Computed values

Mo2CuO7 [P2/c, monoclinic] | r²SCAN+U | formation energy: -1.64 eV per atom
ε-FeSi-type nickel monosilicide | DFT-PBEsol | formation energy: -0.50 eV per atom [experiment: NiSi (Pnma): formation enthalpy -20.5 kcal/mol (298 K)]
Ni2CdO4 [I4_1/amd, tetragonal] | r²SCAN+U | formation energy: -1.06 eV per atom
RbCs2Te3 [C2/m, monoclinic] | HSEsol | formation energy: -0.94 eV per atom
Zr2As3Se [P4mm, tetragonal] | DFT (r2SCAN) | formation energy: -1.08 eV per atom
InZnPSe [R3m, rhombohedral] | r²SCAN+rVV10 | formation energy: -0.57 eV per atom
OsAs12O20 [I23] | DFT (r2SCAN) | formation energy: -0.99 eV per atom
BiRe2O6 [C2/c] | DFT (r2SCAN) | formation energy: -1.61 eV per atom